{"compound": "AuOCl", "space_group": "R-3", "method": "r2SCAN meta-GGA", "average QTAIM atomic volume of Au [Å^3]": 18.5, "average QTAIM atomic volume of O [Å^3]": 11.7, "average QTAIM atomic volume of Cl [Å^3]": 27.6}
{"compound": "Pb2AuI7", "space_group": "P-1", "method": "r2SCAN+rVV10 shifted to the HSE06 gap", "theoretical onset–gap separation (E_onset − E_gap) [eV]": 0.11, "direct absorption onset at α = 10 μm⁻¹ [eV]": 1.58, "589 nm absorption coefficient due to k-conserving transitions [per μm]": 16, "ideal solar cell efficiency for a 0.5 μm thick absorber with direct absorption only [%]": 28.9}